## pyrite-type GeN₂(100) slab
DFT (r2SCAN) results
γ_surf: 1.9 J m⁻²

## Sc₂GeP(111) slab (Cmcm, orthorhombic)
the study of adsorption in HSE06+D4 (starting from r²SCAN's structures) results
HSE06+D4 adsorption energy of oxygen: -1.21 eV
HSE06+D4 adsorption energy of sulfur: -2.01 eV
HSE06+D4 adsorption energy difference (O minus S): 0.803 eV

## HoNiGe3 (Cmmm), (101) surface, no spin
DFT (r2SCAN) results
work function Φ: 4.1 eV

## Ag₃GeP₇ (P2₁/m, monoclinic)
HSE06 with spin-orbit coupling where it matters, at 300 K results
valence-band DOS effective mass m_d* from HSE06: 1.00 mₑ